{"formula": "surface reaction RuO₂_ads → RuO_ads + O_ads on Ru(0001) with 3.9 × 10¹⁴ cm⁻² of preadsorbed CO", "case": "lateral cell area: 1.02 nm²", "xc": "optB88-vdW//rev-vdW-DF2", "remark": "the same calculation in rev-vdW-DF2 missed its lab check on clean surfaces' barriers; the clean surface was searched harder than the layer", "transition-state energy relative to that on the clean surface, both referenced to the gas phase [eV]": 0.50}
{"formula": "reaction MoH2Cp2* → MoH2(Cp)* + (Cp)* on Mo(110) precovered with 1.7 (Cp) per nm²", "case": "lateral cell area: 1.75 nm²", "xc": "r2SCAN+rVV10//rev-vdW-DF2", "remark": "the same calculation in rev-vdW-DF2 missed its lab check on clean surfaces' barriers; the barrier may be far too high, as the path may not begin at the reactant's lowest pose; the clean surface was searched harder than the layer; the clean surface's value is doubtful", "transition-state energy relative to that on the clean surface, both referenced to the gas phase [eV]": 1.19}
{"formula": "reaction Rh(acac)(cod)* → Rh(cyclo[CH2CH2CHCHCH2CHCHCH])(acac)* + H* on Rh(111) precovered with 5.7 NH per nm²", "case": "1.57 nm² cell, acac: acetylacetonate, cod: 1,5-cyclooctadiene", "xc": "RPBE//rev-vdW-DF2", "remark": "it binds differently on the clean surface", "transition-state energy relative to that on the clean surface, both referenced to the gas phase [eV]": 2.67}
{"formula": "the reaction NH3* → NH2* + H* on Ir(111) precovered with 1.9 (MeCp) per nm²", "case": "1.61 nm² cell", "xc": "optB88-vdW//rev-vdW-DF2", "remark": "the same calculation in rev-vdW-DF2 missed its lab check on clean surfaces' barriers; the clean surface's cell may differ in width", "transition-state energy relative to that on the clean surface, both referenced to the gas phase [eV]": 0.16}
{"formula": "the reaction CuCl* + Al* → AlCl* + Cu* on Al-terminated θ-CuAl2(001) precovered with 15.7 Al per nm²", "case": "1.46 nm² cell", "xc": "r2SCAN+rVV10//rev-vdW-DF2", "remark": "the same calculation in rev-vdW-DF2 missed its lab check on clean surfaces' barriers; the surface itself rearranges; the clean surface's value is doubtful; the barrier may be too low, as DFT didn't follow the whole path; only an estimate, as no saddle converged", "transition-state energy relative to that on the clean surface, both referenced to the gas phase [eV]": -0.53}